crystal  method  shortest bond from adsorbate C to surface Rh [Å]  longest C-C bond length within the adsorbate [Å]
adsorbed CHCCHCHCHCC on Rh(100)  rev-vdW-DF2  1.97  1.47